Relaxed structures from a DFT study of Ta substituting for Al at the Σ11 (113)[1-10] symmetric tilt grain boundary in L12 Al3Sc

They can include metastable forms and reference structures, such as a clean host or a free molecule. Learned potentials proposed many of the starting structures, and made any amorphous part.

A bicrystal and its third vector (Al131Sc44Ta), relaxed in r2SCAN:
176
Lattice="11.5587 0 -0.0005 -2.8897 9.5839 0.0001 -0.0011 0 27.7219" pbc="T T T"
Al 4.334 4.707 -0.001
Al 10.113 4.708 -0.001
Sc 1.443 4.837 0
Sc 7.225 4.838 -0.001
Al 0.03 9.57 0
Al 2.857 9.57 0
Al 5.813 9.572 -0.001
Al 8.637 9.57 -0.001
Al -0.008 2.575 1.354
Al 2.895 2.575 1.354
Al 5.771 2.576 1.354
Al 8.676 2.574 1.353
Al 1.444 7.406 1.386
Al 7.223 7.408 1.385
Sc -1.445 7.397 1.473
Sc 4.334 7.401 1.47
Sc 4.333 0.416 2.615
Sc 10.113 0.416 2.617
Al 1.444 0.467 2.559
Al 7.223 0.468 2.562
Al 0.01 5.193 2.554
Al 2.877 5.195 2.553
Al 5.789 5.194 2.552
Al 8.657 5.193 2.554
Sc 1.444 3.049 3.836
Al 4.334 3.051 3.809
Sc 7.224 3.051 3.835
Al 10.114 3.051 3.812
Al 0 7.849 3.854
Al 2.888 7.849 3.853
Al 5.779 7.849 3.853
Al 8.669 7.848 3.854
Sc -1.446 5.664 5.038
Sc 4.334 5.663 5.04
Al 0.002 0.876 5.074
Al 2.888 0.878 5.072
Al 5.782 0.878 5.07
Al 8.665 0.876 5.072
Al 1.443 5.669 5.052
Al 7.225 5.668 5.051
Al -0.002 3.494 6.31
Al 2.89 3.492 6.303
Al 5.779 3.492 6.302
Al 8.669 3.495 6.309
Al -1.446 8.276 6.317
Sc 1.444 8.284 6.31
Al 4.335 8.278 6.314
Sc 7.225 8.281 6.308
Sc 1.448 1.312 7.545
Al 4.334 1.314 7.538
Sc 7.221 1.314 7.544
Al 10.114 1.311 7.539
Al -0.005 6.096 7.539
Al 2.892 6.096 7.537
Al 5.779 6.094 7.536
Al 8.672 6.095 7.538
Al 1.448 3.923 8.8
Sc 4.334 3.927 8.778
Al 7.221 3.923 8.799
Sc 10.114 3.926 8.806
Al -0.001 8.71 8.781
Al 2.887 8.714 8.777
Al 5.783 8.713 8.776
Al 8.668 8.71 8.78
Al -0.004 1.736 10
Al 8.673 1.738 9.997
Al 2.881 1.755 10.011
Al 5.785 1.755 10.007
Al -1.445 6.533 10.04
Sc 1.447 6.537 10.001
Al 4.335 6.531 10.026
Sc 7.223 6.534 10.004
Sc -1.45 9.167 11.235
Sc 4.338 9.173 11.225
Al 0.022 4.388 11.284
Al 8.65 4.389 11.286
Al 1.453 9.096 11.301
Al 7.215 9.093 11.318
Al 2.931 4.401 11.355
Al 5.738 4.402 11.355
Sc 4.335 2.141 12.405
Sc 10.114 2.184 12.388
Al 1.441 2.165 12.473
Al 7.229 2.16 12.473
Al 2.961 6.932 12.517
Al 5.714 6.933 12.52
Al -0.004 7.006 12.502
Al 8.669 7.005 12.503
Sc 1.404 4.75 13.86
Sc 7.266 4.748 13.86
Ta 4.336 4.815 13.86
Al -1.444 4.877 13.861
Al 2.939 9.549 13.861
Al -2.869 9.582 13.861
Al -0.052 9.56 13.86
Al 5.755 9.566 13.86
Al 1.438 2.164 15.247
Al 7.226 2.16 15.247
Al 2.961 6.932 15.204
Al 5.713 6.933 15.201
Al -0.005 7.006 15.219
Al 8.668 7.005 15.217
Sc 4.332 2.141 15.316
Sc 10.11 2.184 15.333
Al 0.02 4.388 16.437
Al 2.929 4.401 16.366
Al 5.736 4.402 16.366
Al 8.648 4.389 16.435
Al 1.452 9.096 16.421
Al 7.214 9.093 16.402
Sc -1.451 9.167 16.486
Sc 4.337 9.173 16.496
Al -0.006 1.736 17.721
Al 8.671 1.738 17.724
Al 2.88 1.755 17.71
Al 5.783 1.755 17.713
Al -1.447 6.533 17.681
Sc 1.446 6.537 17.72
Al 4.334 6.531 17.694
Sc 7.221 6.534 17.717
Al 1.446 3.923 18.92
Sc 4.332 3.927 18.942
Al 7.219 3.923 18.922
Sc 10.113 3.926 18.914
Al -0.003 8.71 18.94
Al 2.886 8.714 18.944
Al 5.781 8.713 18.944
Al 8.666 8.71 18.941
Sc 1.446 1.312 20.176
Al 4.333 1.314 20.182
Sc 7.219 1.314 20.176
Al 10.112 1.311 20.181
Al -0.006 6.096 20.183
Al 2.89 6.096 20.184
Al 5.777 6.094 20.185
Al 8.67 6.095 20.183
Al -0.004 3.494 21.412
Al 2.888 3.492 21.418
Al 5.777 3.492 21.419
Al 8.668 3.495 21.411
Al -1.448 8.276 21.404
Sc 1.442 8.284 21.412
Al 4.333 8.278 21.406
Sc 7.223 8.281 21.413
Al 0 0.876 22.648
Al 2.886 0.878 22.649
Al 8.663 0.876 22.649
Al 5.78 0.878 22.65
Sc -1.448 5.664 22.684
Al 1.441 5.669 22.67
Sc 4.332 5.663 22.681
Al 7.223 5.668 22.669
Sc 1.442 3.05 23.885
Al 4.332 3.051 23.912
Sc 7.222 3.051 23.886
Al 10.112 3.051 23.909
Al -0.002 7.848 23.868
Al 2.886 7.849 23.868
Al 5.777 7.849 23.868
Al 8.667 7.848 23.867
Sc 4.331 0.416 25.106
Sc 10.111 0.416 25.104
Al 1.443 0.467 25.162
Al 7.221 0.468 25.158
Al 0.008 5.193 25.168
Al 2.876 5.195 25.168
Al 5.787 5.194 25.168
Al 8.655 5.193 25.166
Sc -1.447 7.397 26.249
Al 1.443 7.406 26.336
Sc 4.333 7.401 26.251
Al 7.222 7.409 26.336
Al -0.01 2.575 26.367
Al 2.893 2.575 26.367
Al 5.769 2.576 26.366
Al 8.674 2.574 26.367

A bicrystal and its third vector (Al65Sc22Ta), relaxed in r2SCAN:
88
Lattice="5.7793 0 0.0001 2.8897 9.5839 0.0002 0.0004 0.0005 27.741" pbc="T T T"
Al 4.336 4.706 0.001
Sc 7.225 4.837 0.001
Al 5.812 9.575 0.001
Al 8.636 9.575 0.002
Al 2.899 2.576 1.354
Al 5.771 2.575 1.354
Al 7.228 7.409 1.388
Sc 4.338 7.402 1.473
Sc 4.334 0.418 2.618
Al 1.445 0.47 2.565
Al 2.881 5.194 2.553
Al 5.792 5.194 2.554
Sc 1.446 3.052 3.834
Al 4.336 3.052 3.812
Al 2.889 7.852 3.855
Al 5.783 7.852 3.856
Sc 4.336 5.665 5.037
Al 2.887 0.882 5.074
Al 5.784 0.882 5.074
Al 7.226 5.672 5.053
Al 2.891 3.495 6.303
Al 5.781 3.495 6.303
Al 4.336 8.282 6.318
Sc 7.226 8.286 6.311
Al 4.336 1.315 7.541
Al 2.896 6.099 7.534
Al 5.776 6.1 7.534
Sc 1.446 1.32 7.55
Al 1.446 3.927 8.802
Sc 4.336 3.93 8.78
Al 2.889 8.716 8.78
Al 5.782 8.716 8.78
Al 2.89 1.753 10.007
Al 5.782 1.753 10.006
Al 4.336 6.535 10.024
Sc 7.226 6.538 9.992
Sc 4.335 9.171 11.229
Al 2.921 4.403 11.345
Al 5.752 4.404 11.346
Al 7.225 9.067 11.336
Sc 4.339 2.14 12.406
Al 1.449 2.158 12.473
Al 2.955 6.93 12.52
Al 5.716 6.931 12.521
Sc 1.447 4.766 13.871
Ta 4.336 4.802 13.872
Al 2.93 9.538 13.872
Al 5.739 9.537 13.871
Al 2.954 6.931 15.223
Al 5.715 6.93 15.223
Sc 4.331 2.14 15.338
Al 1.441 2.159 15.272
Al 2.919 4.405 16.398
Al 5.749 4.404 16.397
Al 7.223 9.067 16.407
Sc 4.334 9.171 16.514
Al 2.886 1.754 17.738
Al 5.78 1.754 17.737
Al 4.334 6.536 17.72
Sc 7.225 6.538 17.751
Al 1.444 3.928 18.941
Sc 4.334 3.931 18.964
Al 2.887 8.716 18.964
Al 5.78 8.716 18.963
Sc 1.443 1.321 20.194
Al 4.333 1.315 20.204
Al 2.894 6.1 20.209
Al 5.774 6.1 20.209
Al 2.889 3.496 21.441
Al 5.779 3.496 21.441
Al 4.334 8.283 21.426
Sc 7.223 8.287 21.433
Al 2.886 0.883 22.67
Al 5.782 0.883 22.671
Sc 4.334 5.666 22.707
Al 7.224 5.673 22.691
Sc 1.445 3.053 23.909
Al 4.334 3.053 23.932
Al 2.887 7.853 23.889
Al 5.781 7.853 23.889
Sc 4.334 0.418 25.126
Al 1.444 0.47 25.18
Al 2.879 5.195 25.19
Al 5.789 5.195 25.19
Sc 4.333 7.402 26.272
Al 2.898 2.576 26.389
Al 5.771 2.577 26.389
Al 7.222 7.409 26.357
